Simulation summary

Q: What does PBE give for barium hydride fluoride in P4/nmm (compare: mixture)?
A: The PBE-optimized volume is 17.94 Å³/atom and the GGA-PBE formation energy E_form is -2.139 eV/atom.

Q: What does PBE give for Ni2Pt2RhY in Cmmm (compare: mixture)?
A: The PBE-optimized volume is 16.28 Å³/atom, the GGA-PBE formation energy E_form is -0.540 eV/atom and the maximum atomic magnetic moment (PBE) is 0.00 μ_B.

Task: estimate the PBE result for Ga2GeO5 in C2/m (compare: mixture).
Answer: PBE-optimized volume 12.10 Å³/atom and GGA-PBE formation energy E_form -1.725 eV/atom

Q: What does PBE give for Fe2B3 in P63/mmc (compare: mixture)?
A: The PBE-optimized volume is 7.87 Å³/atom and the GGA-PBE formation energy E_form is -0.248 eV/atom.